DFT results

hydroxylated wurtzite ZnO(0001), with 5.6 bridging OH per nm², surface Zn atom (bonded to 4 O; 1.3 Å below the adsorbate-free surface's top heavy atom) beside intact adsorbed HCOOH, coverage 0.92 per nm² by PBEsol ΔSCF on r2SCAN+rVV10 geometries (remark: the slab has an unscreened polarization field; the slab's own field lowers the top's lines by roughly 0.2 eV against the substrate's; its calibration, in a metal, may not carry over; at best metastable, as a reacted form is lower; a bond of the surface opens) => core-level Zn 2p3/2 binding energy (from the vacuum level of the adsorbate-free surface, calibrated to one measured line) 1024.72 eV